Calculations on F on O's site in ZrSiO4 in I41/amd (charge +1, atom: O with 1 Si at 1.59 Å and 2 Zr at 2.19 to 2.27 Å, 2.4 Å from the defect) with r²SCAN ΔSCF (remark: such values missed their lab check) yield an O 1s core-level binding energy shift from the defect-free crystal of 0.82 eV, an initial-state O 1s binding-energy shift with respect to the pristine crystal of 0.68 eV and a final-state contribution to the O 1s core-level shift relative to the perfect crystal of 0.14 eV.

Calculations on the germanium–technetium neutral-atom pair in isolation (lowest electronic state found, classical scattering by the repulsive part of the potential, Ge striking Tc at rest, by laboratory energy) with scalar-relativistic r²SCAN (remark: not checked against measurements) yield a cross-section for nuclear stopping at an energy of 174 eV of 370 eV Å², a cross-section for nuclear stopping at an energy of 523 eV of 695 eV Å², a cross-section for nuclear stopping at an energy of 1742 eV of 1250 eV Å² and a cross-section for nuclear stopping at an energy of 5225 eV of 2040 eV Å².

Calculations on an O atom (bonded to 4 In at 2.12 to 2.28 Å) in amorphous ternary oxide containing indium and gallium in a mole ratio of 2 to 1 (defect-free, quenched sample 1) with r²SCAN with semicore states (remark: such values missed their lab check; a learned potential made the glass) yield an electric quadrupole coupling constant C_Q of the O-17 nucleus of 1.54 MHz.

With RPBE, we obtain for 9R Li in R-3m (remark: not checked against measurements) a ρ₀λ product along a (constant mean free path approximation) of 9.88 ×10⁻¹⁶ Ω m², a resistivity–mean free path product for transport along c, constant-λ approximation of 9.72 ×10⁻¹⁶ Ω m² and a direction-averaged ρ₀λ product (constant mean free path approximation) of 9.82 ×10⁻¹⁶ Ω m².

With r²SCAN+rVV10, we obtain for wurtzite AlN with Zn on 16.7% of the cation sites and V on 8.33% of the cation sites (stress-free, one quasi-random Al36Zn8V4N48 cell) (remark: this method missed its lab check; the gap is narrow, which makes responses unsure) a kt2 (electromechanical coupling) of 5.2 %.

Calculations on an N vacancy near the interface of Si3N4 on the polar faces of Al0.25Ga0.75N (5.8 Å into the Al0.25Ga0.75N from interface 2, the N face, (000-1), of Al0.25Ga0.75N against Si3N4, at a site bonded to 2 Al + 2 Ga) with HSE06 hybrid DFT (remark: one site in one model; this method missed its lab check) yield an effective correlation energy U_eff at charge state +2 of 0.04 eV and an effective correlation energy U_eff at charge state +1 of 2.78 eV.

Calculations on an orthorhombic (Pca2_1) Hf₀.₅Zr₀.₅O₂(111) ferroelectric capacitor with Ru(0001) electrodes at zero bias (6 cation planes thick, ordered alloy, at +2% biaxial strain, hcp Ru strained to fit the film, abrupt single-domain model, polarization counted from cubic fluorite) with r²SCAN+rVV10 (remark: not checked against measurements) yield an electric field across the film thickness (negative when opposing the polarisation) of 1.3 MV/cm.

Calculations on the aqueous cleavage of the Si-Si bond of SiF3-SiH3 (a cluster model of silicon) by HF2⁻ (3 further explicit waters, etchant at 1 mol/L, associative path) with r²SCAN-D4/SMD//B3LYP-D4 (remark: this method missed its lab check) yield a relative Gibbs energy of the pre-reactive complex (25 °C, separated reactants as zero) of 14.6 kJ mol⁻¹, a Gibbs free energy of the first intermediate (adduct) relative to the separated reactants at 25 °C of -19.0 kJ mol⁻¹, a G(TS2) − G(separated reactants) for the Si–F bond-forming and H-transfer step at 25 °C of -2.6 kJ mol⁻¹, a free energy of intermediate 2 (an adduct) with respect to the isolated reactants at 25 °C of -14.9 kJ mol⁻¹, a Gibbs energy of the third transition state relative to the separated reactants (Si-Si breaks and H transfer, 25 °C) of 33.2 kJ/mol and a Gibbs energy ΔG of the post-reactive complex relative to the reactants at infinite separation (25 °C) of -155.3 kJ mol⁻¹.

Calculations on the splitting of adsorbed PH into hydrogen and phosphorus adatoms on the ruthenium/silicon-terminated (110) face of RuSi with the CsCl crystal structure with harmonic transition-state theory on r²SCAN+rVV10//rev-vdW-DF2 (remark: the same calculation in rev-vdW-DF2 missed its lab check on barriers) yield a log10 of the forward rate constant in s⁻¹ at 200 °C of 12.9, a log10 of the forward rate constant in s⁻¹ at 300 °C of 13.0, a log10 of the forward rate constant in s⁻¹ at 400 °C of 13.0 and a log10 of the site-normalized backward rate constant in s⁻¹ at unit coverages, 300 °C of 11.6.

With rev-vdW-DF2//r²SCAN+rVV10, we obtain for the reaction O-H* + Hf(NMe2)4 → O-Hf(NMe2)3* + HNMe2 (Hf(NMe2)4 = tetrakis(dimethylamido)hafnium) at a full inhibitor layer of butylphosphonic acid (bound by BuPO3H2 + OH* → PC4H10O3* + H2O; 3.3 per nm²) on amorphous HfO₂ with 6.7 OH/nm² (1.19 nm² cell) (remark: not checked against measurements; one patch of a glass that a learned potential made) a reaction energy with the products still adsorbed, referenced to the separated reactants of 1.62 eV and a ΔE_rxn (separated reactants → separated products) of 0.36 eV.

With r2SCAN meta-GGA, we obtain for an O atom (bonded to 2 In and 2 Zn; 3.70 Å from the defect) at interstitial H (charge +1; as a hydroxyl; nearest metals Ga at 2.5 Å, In at 2.7 Å, Zn at 3.0 Å, In at 3.2 Å and Ga at 3.6 Å) in amorphous InGaZnO4 (cooled at 270 K/ps) (remark: not checked against measurements; a learned potential made the glass; without the cell's charged background, about 0.2 eV higher per unit of positive charge; with the core hole its sign may differ) a ΔEB(O 1s, initial state) with respect to the pristine-film O average of -0.38 eV and an initial-state chemical shift of the O 1s XPS binding energy from the same atom's defect-free value of 0.16 eV.

Calculations on Cl on Te's site in α-As2Te3 in C2/m (on the 4i site with 3 As neighbours at a mean 2.80 Å) with DD-RSH-CAM (remark: this charge state isn't settled) yield a distance between Cl and its nearest neighbor As in the +1 charge state of 2.57 Å and a Cl off-site displacement, q = +1 of 0.27 Å.